{"compound": "fivefold site on the (011̄2) surface of GaF₃", "system": "reaction Ga* + 3 F* + 2 Zn(C2H5)2(g) → Ga vacancy + GaF(C2H5)2(g) + 2 ZnF(C2H5)(g) at a top Ga atom (originally bonded to 5 F), periodic surface cell, 2.01 nm² in area", "method": "rev-vdW-DF2//r2SCAN+rVV10", "remark": "r2SCAN+rVV10 missed its lab check on which materials etch", "overall reaction energy per atom removed [eV]": 2.78}
{"compound": "ligand redistribution Hf(CH₃O)₄(g) + Zn(C₂H₅)₂(g) → Hf(C₂H₅)(CH₃O)₃(g) + Zn(C₂H₅)(CH₃O)(g)", "method": "ωB97X-D3(BJ)", "length of the newly formed Hf–C bond in the first product [angstrom]": 2.23, "MBO(Hf–C) for the new bond in the first product": 0.95, "Hirshfeld charge of Hf in the first product [e]": 0.83, "Zn-O distance (new bond, second product) [angstrom]": 1.78, "Mayer bond order between the newly bonded Zn and O atoms in the second product": 0.90, "Hirshfeld charge on Zn in the second product [e]": 0.55}
{"compound": "clean Si(100)-p(2×2) with buckled dimers", "system": "one impact of a neutral 25 eV Kr atom, at normal incidence, lateral offsets 1.79 Å from Si at the top and 0.84 Å from Si 1.4 Å down from the top, surface at 0 K, at F_max on the projectile", "method": "r2SCAN molecular dynamics", "remark": "one trajectory, not a mean", "force experienced by the projectile [eV/Å]": 12.8, "distance between the projectile and the nearest Si atom [angstrom]": 2.00, "depth of the projectile relative to the highest host atom (positive below, negative above) [angstrom]": 0.02, "E_kin of the projectile [eV]": 13.67}
{"compound": "conversion of HF and Si(OH)₂(CH₂OH)(OSiH₃) to SiF(OH)₂(CH₂OH) and SiH₃(OH) in an aqueous medium", "system": "solutes in molecular (undissociated) form, 1 M in pure water, implicit solvation only", "method": "ωB97M-V/SMD//B3LYP-D4", "remark": "checked against only a few measurements; the continuum hydrates HF too weakly", "change in Gibbs energy on reaction at 25 °C [kJ mol⁻¹]": -31.3, "electronic energy of reaction [kJ mol⁻¹]": -23.6}